Calculated properties

When the dissociation of cyclo[C(CH3)(SiI)CHCHCHCH]* into cyclo[C(CH3)(Si)CHCHCHCH]* and I* on the Si-terminated PtSi(011) surface (axes b < a < c) is calculated with rev-vdW-DF2 (remark: the saddle has no imaginary mode on a rigid slab), the length of the breaking Si-I bond in the transition state is 2.87 Å, the net Bader charge of the adsorbate at the transition state is -0.64 e and the change in forward activation energy on including zero-point energy is -0.01 eV.